Simulation summary

The (11-20) surface plane of GaInNAs (space group R3m, rhombohedral) (t_film = 7.4 Å) was studied in PET-OMat-S (machine-learned potential) (remark: doubtful: the cell's symmetry or starting geometry may have kept it from a lower structure), where its surface energy equals 0.0 J/m2.

Within rSCAN, the (001) surface plane of cesium strontium bromide (space group Pnma, orthorhombic) (t_film = 8.1 Å) (remark: doubtful: it includes the strain energy of another functional's geometry) is found to have a surface energy of 0.2 J/m2.

Within PBE, Ti replacing In (Ti_In) (next to 4 As) in GaIn2PAs2 (space group Imm2, orthorhombic) (substitution level 1/10) (remark: doubtful: the moment doesn't fit the electron count, so bands are partly filled on this k-mesh) is found to have a total spin magnetic moment of the cell of 0.750 μB and a largest single-site spin moment (m_max) of 0.601 μB.

Sn4Au4NiCuAg2 (space group C2/m, monoclinic) was studied in PET-OMat-S (machine-learned potential), where its volume per atom equals 20 A^3/atom.

A sheet of orthorhombic GeS (space group Pnma) (2 layers) was studied in optB88-vdW, where its harmonic mean of the directional hole effective masses equals 1.425 m0.

The (110) surface plane of AgPAsI (space group Pmm2, orthorhombic) (t_film = 8.2 Å) was studied in LDA (remark: doubtful), where its work function φ equals 5.4 eV.

In replacing Ga (In_Ga) in AlGaB2N4 (space group Cm, monoclinic) (substitution level 1/4) was studied in r²SCAN, where its calculated largest energy gap near the Fermi level equals 3.725 eV and its calculated E_gap (HOMO-LUMO) equals 3.725 eV.

Within PET-OMat-S (machine-learned potential), the (11-20) surface plane of Al2SrSi2 (space group P-3m1, trigonal) (t_film = 6.3 Å) is found to have a surface energy of 0.7 J/m2.

The (11-20) surface plane of SnPdAuIn (space group P3m1, trigonal) (t_film = 8.4 Å) was studied in PBE, where its electronic density of states near the Fermi level (within about 0.2 eV) equals 0.514 states/eV per atom.

The (100) surface plane of matlockite-type SrFBr (space group P4/nmm, tetragonal) (t_film = 10.4 Å) was studied in PBE0@PBE, where its calculated minimum direct band gap equals 6.004 eV.

Within PBE0@PBE, AgLiCl2 (space group Pmmn, orthorhombic) is found to have a calculated band gap of 4.5 eV.

A neutral missing Pt atom (v_Pt) in NiAs-type SnPt (space group P63/mmc, hexagonal) (32-atom host supercell, Sn-rich regime) was studied in BLYP (remark: doubtful: it includes the strain energy of another functional's geometry), where its formation enthalpy equals -0.2 eV.

The (11-20) surface plane of HgCdTe2 (space group P3m1, trigonal) (t_film = 9.1 Å) was studied in LDA, where its CBM depth below vacuum equals 4.2 eV.

Within MACE-MPA-0 (machine-learned potential), a neutral native N interstitial (N_i) in beta-trisilicon tetranitride (28-atom host supercell, Si-rich regime) is found to have a formation enthalpy of 6.9 eV.

Within rVV10, a neutral missing Mo atom (v_Mo) (site 2 of 2) in Mo2Ta2SSe7 (space group P3m1, trigonal) (periodic cell with 36 atoms) is found to have an electronic density of states near the Fermi level (within about 0.4 eV) of 0.609 states/eV per atom.

Within PBE, YB2C2 (space group C2/m, monoclinic) is found to have a lattice parameter a of 7.561 Å, a b lattice parameter of 7.572 Å and a lattice parameter c of 3.576 Å.

Nb3S2O2 (space group Pm, monoclinic) was studied in PBEsol, where its electronic density of states near the Fermi level (within about 0.4 eV) equals 0.415 states/eV per atom.

A neutral missing Bi atom (v_Bi) in BiNa3Se4 (space group I-43m, cubic) (periodic cell with 32 atoms) was studied in r²SCAN (remark: doubtful), where its total spin magnetic moment of the cell equals 0.257 μB and its largest single-site spin moment (m_max) equals 0.029 μB.

The (11-20) surface of SnGe4STe4 (space group R3m) (4.2 Å film) was studied in WC, where its CBM depth below vacuum equals 3.9 eV.

Within PBEsol, the (001) surface plane of C49 hafnium disilicide (t_film = 5.5 Å) is found to have a surface energy of 1.9 J/m2.

Within revPBE, a (0001) film of Al (about 12 Å thick, with Co for the outermost Al) is found to have a spin polarisation in the vicinity of the Fermi level of -39.34 % and a largest single-site spin moment (m_max) of 1.311 μB.

Within LDA, a neutral Te antisite on the W site (Te_W) (next to 6 S) in W2S3Te (space group P3m1, trigonal) (periodic cell with 24 atoms) is found to have a calculated largest energy gap near the Fermi level of 0.468 eV and a calculated E_gap (HOMO-LUMO) of 0.000 eV.

Within PBEsol, the (001) surface plane of delta-hafnium(III) nitride (t_film = 11.3 Å) is found to have a work function φ of 2.2 eV. In the lab, HfN (Fm-3m) shows a work function of 3.7 eV.

The (11-20) surface plane of dibarium nitride (space group R-3m, rhombohedral) (t_film = 7.9 Å) was studied in LDA, where its work function φ equals 0.6 eV.

Within PET-MAD-S 1.6 (machine-learned potential), CsRbF2 (space group P4/mmm) is found to have a volume per atom of 25 A^3/atom.

The (001) surface plane of orthorhombic tin difluoride (t_film = 16.5 Å) was studied in HSE06@PBE (remark: doubtful: the cells may differ in a second way, such as a distortion that only some of them made, so their differences needn't come from the stated change), where its calculated minimum direct band gap equals 4.937 eV.

The (111) surface of antifluorite Rb2Se (space group Fm-3m) (9.2 Å film) was studied in HSE06@PBE, where its CBM depth below vacuum equals 1.2 eV.

B replacing P (B_P) in CoMnP (space group Pnma, orthorhombic) (25% B substitution) was studied in WC, where its electronic density of states near the Fermi level (within about 0.4 eV) equals 0.695 states/eV per atom, its spin polarisation in the vicinity of the Fermi level equals 2.08 %, its total spin magnetic moment of the cell equals 11.01 μB and its largest single-site spin moment (m_max) equals 2.589 μB.

Within LDA, AlIn4P3Sb2 (space group Cm, monoclinic) is found to have a volume per atom of 27 A^3/atom.

Within PBE0@PBE, an ultrathin sheet of Mo4S5SeTe2 (space group Cm, monoclinic) (1L nanosheet) is found to have a calculated band gap of 2.6 eV.

Within r2SCAN+D3(BJ), an ultrathin sheet of tetradymite-type Bi2Se2Te (1L nanosheet) is found to have a cleavage energy of 0.3 J/m2.

Within PBE+D3(BJ), an ultrathin sheet of diantimony trisulfide (space group C2/m, monoclinic) (1L nanosheet) is found to have a cleavage energy of 0.3 J/m2.